First-principles data

We ran r2SCAN molecular dynamics on one impact of a neutral 25 eV He atom on bare W(100) slab (incident along the normal, on a line that passes 1.36 Å from W at the top and 1.23 Å from W 1.5 Å below the top, slab at 0 K, at the moment of the greatest force on the projectile) (remark: the slab is thin for this impact; one trajectory, not a mean) and found that its depth of the projectile (below the host's highest atom, negative above it) is 1.86 Å.